Computed values

## intermetallic Hf$_{2}$RhAu in P4/mmm, No. 123
r2SCAN results
bare Drude plasma energy: 5.64 eV
minimum principal-axis bare plasma energy ħω_p,min: 3.80 eV
lowest plasmon excitation energy: 12.41 eV
LSPR quality factor −ε′/ε″ (λ = 633 nm): 1.0
fraction of incident sunlight absorbed by an opaque specimen: 36 %
visible light transmission (VLT) through a 10 nm film: 50 %

## intermetallic PtCuAgIn in F$\bar{4}$3m, No. 216
r2SCAN results
bare Drude plasma energy: 8.07 eV
lowest plasmon excitation energy: 11.90 eV
LSPR quality factor −ε′/ε″ (λ = 633 nm): 1.6
fraction of incident sunlight absorbed by an opaque specimen: 23 %
visible light transmission (VLT) through a 10 nm film: 49 %
mean imaginary part of the interband dielectric function from 800 to 2500 nm: 17

## BaBiO$_{3}$ (barium bismuth oxide) in Imma, No. 74
r2SCAN results
bare Drude plasma energy: 3.71 eV
minimum principal-axis bare plasma energy ħω_p,min: 3.45 eV
lowest plasmon excitation energy: 1.68 eV
onset of interband transitions: 2.40 eV
transparency window width above the plasmon energy: 0.73 eV
fraction of incident sunlight absorbed by an opaque specimen: 59 %

## intermetallic Ta$_{4}$Nb$_{4}$Mo$_{3}$ in C2/m, No. 12
r2SCAN results
bare Drude plasma energy: 5.89 eV
minimum principal-axis bare plasma energy ħω_p,min: 5.65 eV
lowest plasmon excitation energy: 14.23 eV
LSPR quality factor −ε′/ε″ (λ = 633 nm): 0.12
fraction of incident sunlight absorbed by an opaque specimen: 32 %
visible light transmission (VLT) through a 10 nm film: 19 %

## NiIrTe$_{6}$ (nickel iridium telluride) in R$\bar{3}$, No. 148
r2SCAN results
bare Drude plasma energy: 3.75 eV
minimum principal-axis bare plasma energy ħω_p,min: 3.31 eV
lowest plasmon excitation energy: 18.20 eV
LSPR quality factor −ε′/ε″ (λ = 633 nm): 0.35
fraction of incident sunlight absorbed by an opaque specimen: 35 %
visible light transmission (VLT) through a 10 nm film: 19 %

## NiRh$_{5}$S$_{8}$ (nickel rhodium sulfide) in F$\bar{4}$3m, No. 216
r2SCAN results
bare Drude plasma energy: 2.68 eV
lowest plasmon excitation energy: 5.35 eV
fraction of incident sunlight absorbed by an opaque specimen: 52 %
visible light transmission (VLT) through a 10 nm film: 26 %
mean imaginary part of the interband dielectric function from 800 to 2500 nm: 17

## USbTe in P4/nmm, No. 129
r2SCAN+rVV10 results
bare Drude plasma energy: 3.67 eV
minimum principal-axis bare plasma energy ħω_p,min: 0.55 eV
lowest plasmon excitation energy: 15.90 eV
fraction of incident sunlight absorbed by an opaque specimen: 53 %
visible light transmission (VLT) through a 10 nm film: 49 %
spectral width of the hyperbolic regime: 0.37 eV

## Mo5SiP2 in Immm
r2SCAN results
bare Drude plasma energy: 3.41 eV
minimum principal-axis bare plasma energy ħω_p,min: 2.36 eV
lowest plasmon excitation energy: 23.57 eV
fraction of incident sunlight absorbed by an opaque specimen: 43 %
visible light transmission (VLT) through a 10 nm film: 21 %
spectral width of the hyperbolic regime: 0.00 eV

## Ti$_{6}$RhTe$_{2}$ (titanium rhodium telluride) in P$\bar{6}$2m, No. 189
r2SCAN results
bare Drude plasma energy: 2.83 eV
minimum principal-axis bare plasma energy ħω_p,min: 1.66 eV
lowest plasmon excitation energy: 17.55 eV
LSPR quality factor −ε′/ε″ (λ = 633 nm): 0.11
fraction of incident sunlight absorbed by an opaque specimen: 41 %
visible light transmission (VLT) through a 10 nm film: 23 %

## intermetallic LaZn$_{2}$Al$_{2}$ in P4/nmm, No. 129
r2SCAN results
bare Drude plasma energy: 4.73 eV
minimum principal-axis bare plasma energy ħω_p,min: 4.13 eV
lowest plasmon excitation energy: 13.22 eV
fraction of incident sunlight absorbed by an opaque specimen: 41 %
visible light transmission (VLT) through a 10 nm film: 18 %
spectral width of the hyperbolic regime: 0.00 eV

## Ca$_{3}$Pd$_{4}$Sb$_{2}$ (calcium palladium antimonide) in C2/m, No. 12
r2SCAN results
bare Drude plasma energy: 3.03 eV
minimum principal-axis bare plasma energy ħω_p,min: 0.65 eV
lowest plasmon excitation energy: 11.06 eV
LSPR quality factor −ε′/ε″ (λ = 633 nm): 0.24
fraction of incident sunlight absorbed by an opaque specimen: 47 %
visible light transmission (VLT) through a 10 nm film: 39 %

## rock salt GaTe
r2SCAN results
bare Drude plasma energy: 7.61 eV
lowest plasmon excitation energy: 1.56 eV
onset of interband transitions: 1.38 eV
transparency window width above the plasmon energy: 0.00 eV
fraction of incident sunlight absorbed by an opaque specimen: 34 %
visible light transmission (VLT) through a 10 nm film: 14 %

## K3Pb2CeSe6 in C2/m
r2SCAN+rVV10 results
bare Drude plasma energy: 1.59 eV
minimum principal-axis bare plasma energy ħω_p,min: 0.16 eV
lowest plasmon excitation energy: 0.64 eV
transparency window width above the plasmon energy: 0.00 eV
fraction of incident sunlight absorbed by an opaque specimen: 77 %
visible light transmission (VLT) through a 10 nm film: 77 %

## PtRhTe$_{2}$ (platinum rhodium telluride) in R3m, No. 160
r2SCAN+rVV10 results
bare Drude plasma energy: 6.00 eV
minimum principal-axis bare plasma energy ħω_p,min: 4.36 eV
lowest plasmon excitation energy: 18.26 eV
LSPR quality factor −ε′/ε″ (λ = 633 nm): 0.31
fraction of incident sunlight absorbed by an opaque specimen: 34 %
visible light transmission (VLT) through a 10 nm film: 25 %

## Sr2Cu6GaAl in R-3m
r2SCAN results
bare Drude plasma energy: 3.51 eV
minimum principal-axis bare plasma energy ħω_p,min: 3.23 eV
lowest plasmon excitation energy: 11.18 eV
LSPR quality factor −ε′/ε″ (λ = 633 nm): 1.0
fraction of incident sunlight absorbed by an opaque specimen: 33 %
visible light transmission (VLT) through a 10 nm film: 38 %

## Ti$_{3}$GaC$_{2}$ MAX phase
r2SCAN results
bare Drude plasma energy: 3.58 eV
minimum principal-axis bare plasma energy ħω_p,min: 1.79 eV
lowest plasmon excitation energy: 16.61 eV
fraction of incident sunlight absorbed by an opaque specimen: 48 %
visible light transmission (VLT) through a 10 nm film: 23 %
spectral width of the hyperbolic regime: 0.00 eV

## LaAu2Ge3 in I4/mmm
r2SCAN results
bare Drude plasma energy: 3.95 eV
minimum principal-axis bare plasma energy ħω_p,min: 2.19 eV
lowest plasmon excitation energy: 13.40 eV
fraction of incident sunlight absorbed by an opaque specimen: 41 %
visible light transmission (VLT) through a 10 nm film: 19 %
spectral width of the hyperbolic regime: 0.00 eV

## VIrSi in P-6m2
r2SCAN results
bare Drude plasma energy: 4.21 eV
minimum principal-axis bare plasma energy ħω_p,min: 3.33 eV
lowest plasmon excitation energy: 22.26 eV
fraction of incident sunlight absorbed by an opaque specimen: 45 %
visible light transmission (VLT) through a 10 nm film: 21 %
spectral width of the hyperbolic regime: 0.00 eV

## Zr5Al3C in P63/mcm
r2SCAN results
bare Drude plasma energy: 3.41 eV
minimum principal-axis bare plasma energy ħω_p,min: 2.02 eV
lowest plasmon excitation energy: 16.34 eV
LSPR quality factor −ε′/ε″ (λ = 633 nm): 0.03
fraction of incident sunlight absorbed by an opaque specimen: 44 %
visible light transmission (VLT) through a 10 nm film: 24 %

## intermetallic Ca$_{4}$IrSn in C2/c, No. 15
r2SCAN results
bare Drude plasma energy: 1.97 eV
minimum principal-axis bare plasma energy ħω_p,min: 1.81 eV
lowest plasmon excitation energy: 10.71 eV
fraction of incident sunlight absorbed by an opaque specimen: 52 %
visible light transmission (VLT) through a 10 nm film: 33 %
spectral width of the hyperbolic regime: 0.00 eV

## intermetallic Pd$_{2}$InSn in Imma, No. 74
r2SCAN results
bare Drude plasma energy: 5.33 eV
minimum principal-axis bare plasma energy ħω_p,min: 5.24 eV
lowest plasmon excitation energy: 11.08 eV
LSPR quality factor −ε′/ε″ (λ = 633 nm): 0.11
fraction of incident sunlight absorbed by an opaque specimen: 36 %
visible light transmission (VLT) through a 10 nm film: 21 %

## Cu in P6/mmm, No. 191
r2SCAN results
bare Drude plasma energy: 8.36 eV
lowest plasmon excitation energy: 4.50 eV
transparency window width above the plasmon energy: 0.00 eV
LSPR quality factor −ε′/ε″ (λ = 633 nm): 0.88
fraction of incident sunlight absorbed by an opaque specimen: 21 %
visible light transmission (VLT) through a 10 nm film: 31 %
expt.: Cu (Fm-3m): plasma energy 8.7 eV (Drude fit with constant interband permittivity)

## intermetallic SrLa$_{2}$Zn$_{3}$ in P4/mmm, No. 123
r2SCAN results
bare Drude plasma energy: 3.51 eV
minimum principal-axis bare plasma energy ħω_p,min: 3.05 eV
lowest plasmon excitation energy: 11.53 eV
LSPR quality factor −ε′/ε″ (λ = 633 nm): 0.34
fraction of incident sunlight absorbed by an opaque specimen: 37 %
visible light transmission (VLT) through a 10 nm film: 26 %

## HoPt in Pnma
r2SCAN results
bare Drude plasma energy: 4.09 eV
minimum principal-axis bare plasma energy ħω_p,min: 3.33 eV
lowest plasmon excitation energy: 13.26 eV
fraction of incident sunlight absorbed by an opaque specimen: 44 %
visible light transmission (VLT) through a 10 nm film: 33 %
spectral width of the hyperbolic regime: 0.00 eV

## ZrMnFeP$_{2}$ (zirconium manganese iron phosphide) in I$\bar{4}$m2, No. 119
r2SCAN results
bare Drude plasma energy: 3.81 eV
minimum principal-axis bare plasma energy ħω_p,min: 3.38 eV
lowest plasmon excitation energy: 21.49 eV
fraction of incident sunlight absorbed by an opaque specimen: 49 %
visible light transmission (VLT) through a 10 nm film: 32 %
spectral width of the hyperbolic regime: 0.00 eV

## intermetallic CaAg$_{3}$In$_{2}$ in Cmcm, No. 63
r2SCAN results
bare Drude plasma energy: 4.93 eV
minimum principal-axis bare plasma energy ħω_p,min: 4.40 eV
lowest plasmon excitation energy: 9.74 eV
LSPR quality factor −ε′/ε″ (λ = 633 nm): 0.83
fraction of incident sunlight absorbed by an opaque specimen: 26 %
visible light transmission (VLT) through a 10 nm film: 26 %

## intermetallic SrLaAu$_{3}$ in Cmcm, No. 63
r2SCAN results
bare Drude plasma energy: 3.55 eV
minimum principal-axis bare plasma energy ħω_p,min: 2.33 eV
lowest plasmon excitation energy: 11.45 eV
LSPR quality factor −ε′/ε″ (λ = 633 nm): 0.47
fraction of incident sunlight absorbed by an opaque specimen: 43 %
visible light transmission (VLT) through a 10 nm film: 40 %

## Ba$_{2}$CuAg$_{3}$Sb$_{4}$ (barium copper silver antimonide) in P$\bar{4}$m2, No. 115
r2SCAN+rVV10 results
bare Drude plasma energy: 4.37 eV
minimum principal-axis bare plasma energy ħω_p,min: 2.05 eV
lowest plasmon excitation energy: 1.67 eV
transparency window width above the plasmon energy: 0.00 eV
fraction of incident sunlight absorbed by an opaque specimen: 50 %
visible light transmission (VLT) through a 10 nm film: 31 %

## intermetallic TbNiGa$_{2}$ in Cmcm, No. 63
r2SCAN results
bare Drude plasma energy: 4.00 eV
minimum principal-axis bare plasma energy ħω_p,min: 3.15 eV
lowest plasmon excitation energy: 14.43 eV
LSPR quality factor −ε′/ε″ (λ = 633 nm): 0.30
fraction of incident sunlight absorbed by an opaque specimen: 44 %
visible light transmission (VLT) through a 10 nm film: 27 %

## Y2CoNiAl4 in Amm2
r2SCAN results
bare Drude plasma energy: 3.67 eV
minimum principal-axis bare plasma energy ħω_p,min: 2.93 eV
lowest plasmon excitation energy: 14.86 eV
fraction of incident sunlight absorbed by an opaque specimen: 45 %
visible light transmission (VLT) through a 10 nm film: 25 %
spectral width of the hyperbolic regime: 0.00 eV

## intermetallic IrPd in Pmmn, No. 59
r2SCAN results
bare Drude plasma energy: 5.87 eV
minimum principal-axis bare plasma energy ħω_p,min: 5.03 eV
LSPR quality factor −ε′/ε″ (λ = 633 nm): 0.88
fraction of incident sunlight absorbed by an opaque specimen: 21 %
visible light transmission (VLT) through a 10 nm film: 11 %
spectral width of the hyperbolic regime: 0.00 eV

## V$_{4}$Pt$_{2}$CN in P$\bar{3}$m1, No. 164
r2SCAN results
bare Drude plasma energy: 4.51 eV
minimum principal-axis bare plasma energy ħω_p,min: 2.75 eV
lowest plasmon excitation energy: 11.84 eV
LSPR quality factor −ε′/ε″ (λ = 633 nm): 0.15
fraction of incident sunlight absorbed by an opaque specimen: 35 %
visible light transmission (VLT) through a 10 nm film: 15 %